Computed values

formula & space group & theory & result \\
\hline
chromium vanadate (CrVO4) & C2/m & r²SCAN+U & C46 -2.2 GPa \\
RhTiRuSe4 & Cm & r2SCAN & C46 3.5 GPa \\
marcasite cobalt disulfide & - & r2SCAN & C55 23.3 GPa \\
SnAs3Te6 & P21/m & r²SCAN+rVV10 & C15 -0.5 GPa; C25 0.0 GPa \\
Sc2FeIn & P4/mmm & r2SCAN & C44 45.8 GPa \\
SrMg2Sn4 & C2/c & r2SCAN & C46 5.1 GPa \\
V12Si3P & Pmmm & r2SCAN & C11 350 GPa; C12 138 GPa; C13 138 GPa; C22 352 GPa; C23 138 GPa; C33 355 GPa \\
V2CuAl & P21/m & r2SCAN & C55 31.2 GPa; C15 30.9 GPa; C25 -13.7 GPa; C35 -0.8 GPa \\
Au4In2SnSb & Fmmm & r2SCAN & C55 5.1 GPa \\
VW2Al8 & C2/m & r2SCAN & C15 -8.4 GPa \\
Mg5Ga2Bi & I4/mcm & r2SCAN & C12 19.1 GPa \\
Zr4CuSi & P4/mcc & r2SCAN & C66 28.4 GPa \\
Ti4Ir2In5 & P2/m & r2SCAN & C46 2.4 GPa \\
Ta2Co3Si & P63/mmc & r2SCAN & C12 117 GPa \\
Mn(CO3)(O2) & P1 & r²SCAN+U+rVV10 & C44 8.1 GPa; C55 9.4 GPa; C66 28.6 GPa; C14 -2.6 GPa; C15 1.1 GPa; C16 -5.7 GPa \\
V6PtAl & Pm-3 & r2SCAN & C12 78.5 GPa \\
Ag6AuF12 & P-1 & r2SCAN & C36 0.7 GPa \\
Ca2Ir5Si4 & Fmmm & r2SCAN & C33 247 GPa \\
RhBi3Te & P21/m & r²SCAN+rVV10 & C25 1.1 GPa \\
Pd2Pt3Cu & P-3m1 & r2SCAN & C44 44.5 GPa; C14 -13.2 GPa \\
WMo3Te2Se2S4 & P3m1 & r²SCAN+rVV10 & C12 64.0 GPa; C14 0.0 GPa \\
CrCo2ZnC & P4/mmm & r2SCAN & C13 62.6 GPa; C66 47.8 GPa \\
SrAgZn2Sn & Imm2 & r2SCAN & C12 17.7 GPa \\
La2ScAgO & P4/mmm & r2SCAN & C11 113 GPa; C12 17.4 GPa; C13 59.7 GPa; C33 162 GPa; C44 25.0 GPa; C66 15.0 GPa \\
Ba2CoIr3O12 & C2/m & r²SCAN+U & C55 77.2 GPa; C15 -12.5 GPa; C25 -1.9 GPa; C35 -1.5 GPa \\
Ca2Cu4Ga3Ge & P-4m2 & r2SCAN & C44 20.5 GPa \\
Cr2Co21B6 & Fm-3m & r2SCAN & C44 100 GPa \\
BaY2Mg9 & R-3m & r2SCAN & C11 65.1 GPa; C12 21.3 GPa; C13 19.7 GPa; C33 72.3 GPa; C44 23.8 GPa; C14 2.7 GPa \\
TiSnSe & P4/nmm & r2SCAN & C44 19.8 GPa \\
LaPd2SnSb & P4/nmm & r2SCAN & C44 26.5 GPa \\
V3Fe4Al & Pmmm & r2SCAN & C12 42.9 GPa; C13 40.4 GPa; C23 28.8 GPa \\
Ta2Te & C2/m & r2SCAN & C55 34.5 GPa; C15 3.7 GPa; C25 15.5 GPa; C35 10.8 GPa \\